DFT results

CsInO<sub>2</sub> (R-3m) | DFT-PBEsol | elastic constant C13: 44.00 GPa | elastic constant C33: 168.2 GPa | elastic constant C44: 30.73 GPa | Poisson's ratio (Hill average): 0.296 | longitudinal speed of sound in a polycrystal: 4.661 km/s | transverse speed of sound in a polycrystal: 2.510 km/s
Ge5Si3 (Amm2) | DFT-r2SCAN | lowest optical phonon at the zone centre (negative if imaginary): 72.70 cm⁻¹
tI16-B<sub>2</sub>CO, under an applied pressure of 10 GPa | DFT-HSE06 | calculated smallest direct gap: 5.022 eV
wolframite-type NiMoO<sub>4</sub>, -3% (001) biaxial strain | DFT-PBEsol (remark: not the ground state) | lowest optical phonon at the zone centre (negative if imaginary): 109.7 cm⁻¹
ordered Ga<sub>0.4</sub>Al<sub>0.6</sub>As (Imm2) | v2-sregTM | calculated band gap: 1.53 eV
TaMoAs<sub>2</sub> (Imm2) | DFT-PBEsol | density of states within about 0.2 eV of the Fermi level: 0.360 states/eV per atom | mean Fermi velocity: 4.731 10⁵ m/s | shear modulus (Hill average): 102.9 GPa | Young's modulus (Hill average): 263.1 GPa | Poisson's ratio (Hill average): 0.278 | longitudinal speed of sound in a polycrystal: 5.577 km/s
La<sub>2</sub>AuSb (P4/mmm) | vdW-DF3-opt1 | volume: 27.9 Å³/atom
Cu2 Ge1 S3 Te1 Zn1 (Cm), +3% shear strain between [001] and [010] | DFT-r2SCAN | lowest optical phonon at the zone centre (negative if imaginary): 71.32 cm⁻¹
ScAl<sub>5</sub>N<sub>6</sub> (P3m1), +3% (0001) biaxial strain | PET-OMAD-S (machine-learned potential) | energy relative to the unstrained cell: 20.77 meV/atom | mean in-plane stress, positive in tension: 9.450 GPa
LiYCu4 (F-43m) | DFT (LDA) | volume: 13.9 Å³/atom
Sr<sub>3</sub>Ag<sub>2</sub>Cd<sub>2</sub>P<sub>4</sub> (P-3m1) | DFT-r2SCAN (remark: without LO-TO splitting) | top optical phonon: 261 cm-1
InGa<sub>2</sub>BSb<sub>3</sub>P (Cm) | DFT-r2SCAN | shortest distance from In to its first shell of neighbours: 2.537 Å | longest distance from In to its first shell of neighbours: 2.740 Å